First-principles data

We ran RPBE on r²SCAN+rVV10 geometries on FE KNbO3 (tetragonal, P4mm, (001) orientation) between the Ru-terminated faces of two RuAl(001) electrodes shorted together (17 cation planes thick, ending in NbO2, CsCl-type RuAl strained to fit the film, abrupt single-domain model) (remark: the same calculation in r2SCAN+rVV10 missed its lab check; the electrode is strained by up to 5.8%; sensitive to the k-mesh; carriers spilled into the film in r2SCAN+rVV10, so barriers and fields reflect a pinned band edge, not the interface; includes any change in the interface's bonding) and found that its electron barrier with polarization pointing away from the electrode minus that with it pointing toward the electrode is 0.77 eV.
When a Ga atom (neighbours O at 1.84, 1.86, 1.97 and 2.06 Å; H at 1.66 Å; nearest metal In at 3.20 Å; 1.66 Å from the defect) at an O vacancy holding one H (charge -1; as H on metal; the missing O was bonded to 1 In, 2 Ga and 1 Zn; nearest metals Ga at 1.8 Å, In at 2.0 Å, In at 2.2 Å, Zn at 2.5 Å and In at 3.2 Å) in amorphous In-Ga-Zn-O (In:Ga:Zn = 1:2:1) is calculated with LAK on r²SCAN geometries (remark: such values missed their lab check; a learned potential made the glass; the structure isn't a minimum in HSE06; metals trap two of the electrons, and in HSE06 such forms are almost never as stable as charge +1; the sign means little, as η is near 1), the ⁷¹Ga quadrupolar coupling constant C_Q is 19.4 MHz and the quadrupole asymmetry parameter η is 0.90.
When the gas-phase dissociative ionization e⁻ + Sn(NMe2)2 → Sn(NMe2)⁺ + NMe2 + 2 e⁻ is calculated with ωB97M-V//ωB97X-D3(BJ) (remark: not checked against measurements), the thermodynamic threshold (T = 0 K) is 8.84 eV.
We ran r²SCAN-D4/SMD//B3LYP-D4 on aqueous-phase Si–O bond scission by H3PO4 + H3O⁺ in the SiO2 model cluster Si(OSiH3)F2-OSiH3 (3 further explicit waters, etchant at 1 mol/L, its parts already together, associative path) (remark: this method missed its lab check; in ωB97M-V/SMD it lies below a neighboring minimum, so is no barrier from that side) and found that its Gibbs free energy of the first transition state (Si-O bond formation) relative to the separated reactants at 25 °C is 52.8 kJ mol⁻¹ and its Gibbs free energy of the second transition state (H transfer) relative to the separated reactants at 25 °C is 39.4 kJ mol⁻¹.
We ran LDA on V:ZrO2, monoclinic P21/c, with V on 12.5% and compensating vacancies on 3.12% of the cation sites (stress-free, one quasi-random Zr27V4O64 cell) (remark: not checked against measurements) and found that its average ion-clamped dielectric constant ε_∞ is 5.58.
When a surface W atom (bonded to 10 W, and to Si of the adsorbate; 0.1 Å above the adsorbate-free surface's top heavy atom; one of 2 alike) beside reacted SiCl4 (split into ClSi (on W) and 3 × Cl (on W)) on adsorbate-free W (110) facet (coverage 0.88 per nm²) is calculated with r²SCAN+rVV10 (remark: other products may be lower), the length of the shortest tungsten–tungsten bond is 2.69 Å, the maximum bond distance r_max(W–W) is 3.24 Å and the tungsten–silicon bond distance to the adsorbate is 2.80 Å.
When an O atom (bonded to 1 In, 1 Ga and 1 Zn; 2.60 Å from the defect) at interstitial H (charge +1; as a hydroxyl; nearest metals Ga at 2.4 Å, In at 2.7 Å, In at 2.8 Å, Ga at 2.9 Å and Zn at 3.0 Å) in amorphous In-Ga-Zn-O (In:Ga:Zn = 2:1:1) is calculated with r²SCAN (remark: such values missed their lab check; a learned potential made the glass), the ¹⁷O quadrupolar coupling constant C_Q is 5.72 MHz and the quadrupole asymmetry parameter η is 0.60.
When gaseous Cr(CO)4 (name: tetracarbonylchromium) is calculated with ωB97M-V//ωB97X-D3(BJ), the ground-state multiplicity is 1.
When an O vacancy (V(O)) in hexagonal La2O3 in P-3m1, trigonal (on the O site with 6 La neighbours at a mean 2.73 Å, net spin 0 μB at charge 0 and 1 μB at charge -1) is calculated with r²SCAN + one-dimensional multiphonon theory with HSE06 coupling (remark: one charge is never the lowest (negative U); one charge would lose its carrier to a band; from an extrapolated curve; such values missed their lab check badly, and real capture can be far faster), the direct MPE electron capture cross section at 300 K (initial charge 0) is 4.6e-18 cm².
When PtAl2 in Fm-3m, cubic is calculated with r²SCAN, the a is 5.902 Å. In the lab, it shows a = 5.91 Å (fluorite, 298 K).
We ran r²SCAN on HSE06 geometries on Ni substituting for In (Ni(In)) in bixbyite In2O3 (charge 0, spin 1/2, on the In site with 6 O at a mean 2.18 Å, about Ci symmetry, nucleus: In with 6 O at 2.14 to 2.27 Å, 3.3 Å from the atom with the most spin, mean of 2 alike) (remark: the isotropic part lacks core polarization) and found that its indium-115 isotropic HFC constant is -20.3 MHz and its axial hyperfine parameter b for indium-115 (with A∥ = a + 2b) is 0.70 MHz.
We ran rev-vdW-DF2 on SiHCl3* on Rh(211) (remark: some starts fell apart, so it may be short-lived) and found that its d(Cl_ads–Rh_surf), shortest is 2.50 Å, its maximum Cl–Si bond distance in the adsorbate is 2.09 Å and its Si–H bond distance in the adsorbate is 1.49 Å.
When the reaction O-H* + MoCp2H2 → O-MoH2(C5H5)* + CpH (MoCp2H2 = bis(cyclopentadienyl)dihydridomolybdenum) on methylated amorphous SiO2 (a model of SiOCH), with 2.8 Si-CH3 and 1.4 OH per nm² (1.45 nm² cell) is calculated with rev-vdW-DF2//r²SCAN+rVV10 (remark: not checked against measurements; one patch of a glass that a learned potential made; the slab may have a lower form), the ΔE, separated reactants → adsorbed products is -0.20 eV, the overall energy change of reaction from isolated reactants to isolated products is 1.20 eV, the ΔE, separated reactants → separated products, annealed surface is 0.98 eV and the ΔE_des (gaseous product) is 1.40 eV.
We ran HSE06-D3(BJ)//r²SCAN+rVV10 on H2O adsorbed on a full inhibitor layer of (dimethylamino)trimethylsilane (bound by SiMe3(NMe2) + H* → SiC3H9* + C2H7N; 2.7 per nm²) on a-Al2O3 with a surface OH coverage of 7.2 per nm² (1.11 nm² cell) (remark: r2SCAN+rVV10 missed its lab check on layers' densities and losses; one patch of a glass that a learned potential made; the slab has a lower form) and found that its energy of molecular adsorption, with negative values meaning bound is -0.75 eV.
When HCN adsorbed on C-precovered Ir(111) with 3.9 C atoms per nm² (1.03 nm² cell) is calculated with optB88-vdW//rev-vdW-DF2 (remark: the same calculation in rev-vdW-DF2 missed its lab check on clean surfaces; the search may have missed a lower arrangement of the layer), the energy of adsorption (negative = exothermic) is -1.01 eV and the shift in adsorption energy vs. the clean surface (positive if weaker) is 0.26 eV.
When a substitutional Hf impurity (Hf(Mo)) in Mo in Im-3m, cubic is calculated with LAK + defect scattering theory, the dρ_0/dc (c → 0) is 1.20 μΩ cm per at.%.
We ran ωB97M-V//PBE0-D3(BJ) on the gas-phase reaction ReO3(OEt) → ReO3 + OEt (remark: not checked against measurements) and found that its BDE_298 is 389.4 kJ mol⁻¹, its free energy change ΔG for the reaction at 298 K, 1 bar is 335 kJ mol⁻¹, its free energy change ΔG for the reaction at 500 K, 1 bar is 296 kJ mol⁻¹ and its free energy change ΔG for the reaction at 700 K, 1 bar is 258 kJ mol⁻¹.
We ran optB88-vdW//rev-vdW-DF2 on the RuCl(CO)* ⟶ Ru(CO)* + Cl* dissociation on the mixed Ru/Si-terminated (110) facet of RuSi (CsCl type) (remark: this method puts whole depositions too far uphill) and found that its ΔE_r (each adsorbed species calculated separately) is 0.82 eV.
We ran r²SCAN on an interstitial Cu impurity in hydrogenated silicon carbonitride dielectric (amorphous SiCN:H, [H] = 39 at.%) (charge +1, mean over cells) (remark: the glass is a bond-switching model) and found that its Bader charge of Cu at the migration saddle point is 0.52 e, its saddle-point net spin moment for migration is 0 μ_B, its NN distance of Cu (migration transition state, TS) is 1.59 Å and its E_strain(TS) of the amorphous host, migration is 1.25 eV.
When the etch step *Ti + *OH + HBr(g) → *Ti-Br + H2O(g) (HBr turning OH into H2O, with its Br going to Ti; once the site has reacted with 1 HBr) on clean TiO2-terminated (001) surface of tetragonal SrTiO3 (1.21 nm² cell) is calculated with ωB97M-V//r²SCAN+rVV10 (remark: not checked against measurements; a barrierless path may exist; the reference surface relaxed to a lower form), the activation barrier relative to the adsorbed state is 0.16 eV, the ΔE_TS (relative to the separated reactants) is -0.42 eV, the barrier for the reverse step, starting from the adsorbed products is 0.57 eV and the overall activation energy with desorption included, taken as the largest climb from any state to a later one is 0.78 eV.
We ran DD-PBE0 on HSE06 geometries on Zn on Ga's site next to Zn on Ga's site in InGaZnO4 in P2/m (Ga and Zn ordered in rows, charge +1, spin 3/2, about Cs symmetry, nucleus: In with 6 O at 2.16 to 2.23 Å, 3.14 Å from the atom with the most spin) (remark: the isotropic part lacks core polarization) and found that its indium-115 isotropic HFC constant is -11.1 MHz and its axial hyperfine parameter b for indium-115 (with A∥ = a + 2b) is -0.18 MHz.
When silicon-doped Hf0.5Zr0.5O2 in the polar Pca2_1 phase, Si on 6.25% of cation sites (clamped to the polar phase's (111) plane at 0% biaxial strain, in its own lowest orientation, one quasi-random Hf15Zr15Si2O64 cell) is calculated with PBEsol (remark: not checked against measurements), the smallest of the three pseudocubic lattice parameters is 5.022 Å, the intermediate pseudocubic lattice parameter is 5.031 Å and the max(a_pc, b_pc, c_pc) is 5.268 Å.
We ran r²SCAN with HSE06 band edges on Cl in an interstitial position (Cl(i)) in rhombohedral AlF3 (remark: a lower state may be missing; the guest may have taken a host atom's site) and found that its zero-phonon transition energy for hole capture by the q = -1 defect is 5.43 eV, its reorganization energy for hole capture by the q = -1 defect is 3.17 eV and its luminescence band width at 300 K for capture of a hole by the defect with charge -1 is 1.01 eV.
When In-substituted AlN in the layered hexagonal phase, kept flat, with In at 8.33% cation-site occupancy (clamped to the wurtzite phase's (0001) plane at 0% biaxial strain, one quasi-random Al44In4N48 cell) is calculated with r²SCAN+rVV10, the volume per cation site is 19.29 Å³, the lattice constant ratio (c/a) is 1.441 and the in-plane film stress, averaged over the two in-plane directions (tensile > 0) is -32.6 GPa.
When the aqueous Ga–As oxidation reaction between H2O2 and the Ga(OH)2(H2O)–AsH2 molecular cluster model of GaAs (4 further explicit waters, etchant at 1 mol/L, an alternative to the lowest path found, multistep oxidation) is calculated with ωB97M-V/SMD//B3LYP-D4 (remark: this method missed its lab check; probably too high, as this functional overestimates saddles with a long O-O bond; the metal has fewer neighbors than in many solids, so may react far more easily than its film; the metal may hold too few waters; ωB97M-V's barriers on metals are below measured ones), the Gibbs energy of activation at 25 °C taken as the largest increase from the reactants or any preceding minimum is 111.9 kJ mol⁻¹.
We ran r²SCAN on a Zn atom (neighbours O at 1.93, 1.97, 2.03 and 2.08 Å; nearest metal Zn at 2.86 Å; 4.25 Å from the defect) at an O vacancy (charge +1; the missing O was bonded to 2 Ga and 1 Zn; nearest metals Ga at 1.6 Å, Ga at 1.9 Å, Zn at 2.2 Å, Zn at 3.0 Å and Zn at 3.4 Å) in a-GaZnO (Ga:Zn = 1:5) (remark: a learned potential made the glass; the structure isn't a minimum in HSE06; this form is never the stable one in HSE06) and found that its site-projected s spin magnetisation (PAW sphere) is 0.002 electrons, its p contribution to the atom's net spin in its projector augmented-wave (PAW) sphere is 0.002 electrons and its local d spin magnetization in the PAW sphere is 0.001 electrons.
We ran RPBE//rev-vdW-DF2 on the reaction of adsorbed NH with adsorbed O to give adsorbed OH and adsorbed N on the (100) surface of CoSi terminated by both Co and Si and found that its ΔE‡ from the separately adsorbed reactants is 0.98 eV.
When Mo substituting for Co at the Σ11 (113)[1-10] symmetric tilt grain boundary in fluorite CoSi2 (1.07 solute atoms per nm²) is calculated with r²SCAN, the nearest-neighbor Mo-Si distance (shortest) is 2.48 Å, the nearest-neighbor Mo-Co distance (shortest) is 2.81 Å and the grain boundary expansion relative to the clean boundary, measured along the boundary normal is 0.07 Å.
We ran HSE06 on r²SCAN+rVV10 geometries on a t-HfO2 (001) slab in vacuum (P42/nmc, 6 cation layers) (indexed on a 3.6 × 3.6 × 5.2 Å cell, with 2 × (O replaced by NH) on each face per 25 Å² cell) (remark: not checked against measurements; it may have no barrier to the lower form; sensitive to the arrangement of H; only metastable) and found that its magnitude of the vacuum-level offset between the two faces is 0.00 eV and its ionisation potential shift relative to the clean slab (measured from the bulk valence band maximum, averaged over the two faces) is -1.89 eV.
When electron attachment to an isolated Hf(SiH3)Cl3 molecule with dissociation into neutral HfCl3 and the SiH3⁻ anion is calculated with B2GP-PLYP-D3(BJ)//ωB97X-D3(BJ) (remark: not checked against measurements), the thermodynamic threshold (T = 0 K) is 1.46 eV.
When an adlayer of SiCl on Si-terminated PtSi(011) (axes b < a < c) (1.58 nm² cell) is calculated with rev-vdW-DF2, the WF at 6.3 per nm² is 5.50 eV, the q_Bader per adsorbate (average, 6.3 nm⁻²) is 0.26 e, the WF at 8.2 per nm² is 5.58 eV, the q_Bader per adsorbate (average, 8.2 nm⁻²) is 0.23 e, the WF at 8.9 per nm² is 5.43 eV and the q_Bader per adsorbate (average, 8.9 nm⁻²) is 0.20 e.
We ran HSE06 on r²SCAN geometries on an In atom (bonded to 5 O at 2.09 to 2.30 Å) in amorphous In-Ga-Zn-O (In:Ga:Zn = 1:3:2) (defect-free, quenched sample 3) (remark: such values missed their lab check, which had only other elements; a learned potential made the glass; the sign means little, as η is near 1) and found that its ¹¹⁵In quadrupole coupling C_Q (eQV_zz/h) is 195 MHz.